formula; case; functional; remark; closest approach of the molecule's S to any surface Hf atom [Å]; total Bader charge of the adsorbed molecule [e]
amorphous HfO2 surface bearing 6.7 OH groups per nm²; ethanethiol adsorbed, 1.19 nm² supercell; r²SCAN+rVV10; one patch of a glass that a learned potential made; 2.97; 0.03